Calculated properties

NdTe3 (space group Cmcm), atomically thin sheet, 1 layer / rVV10 (remark: doubtful) / cleavage energy: 0.4 J m⁻²
ZnVF5 (space group C2/c), neutral Zn monovacancy, 28-atom cell / optB88-vdW / total magnetization of the cell: 6 μ_B / maximum atom-resolved spin moment: 1.387 μ_B
(100) Pd5Sn surface (space group C2/m), 8.3 Å film / HSEsol (remark: doubtful: it includes the strain energy of another functional's geometry) / surface formation energy: 1.7 J m⁻²
Rh4Ni5, (100) film, about 8 Å thick ({110} on the underlying cubic axes), with Co for the outermost Ni / DFT-PBEsol / density of electronic states g(E) within roughly 0.2 eV on either side of the Fermi level: 1.759 states/eV per atom / spin polarization near the Fermi level: -28.72 % / maximum atom-resolved spin moment: 2.036 μ_B
SrCoRh4P2 (space group Immm) / DFT (r2SCAN) / ΔHf: -0.7 eV per atom
(110) WRu2Si surface (space group P4/mmm), 8.1 Å film / r2SCAN+SOC / density of electronic states g(E) within roughly 0.2 eV on either side of the Fermi level: 0.689 states/eV per atom
CuF3, neutral F monovacancy in a sheet, 32-atom cell / DFT (r2SCAN) (remark: doubtful) / EA: 8.7 eV
CuAg5As2S8 (space group C2) / DFT (r2SCAN) / orientationally averaged effective hole mass (harmonic average): 0.419 m₀ / formation energy referenced to the I-42m phases of Cu3AsS4 and Ag3AsS4: 1.672 meV per atom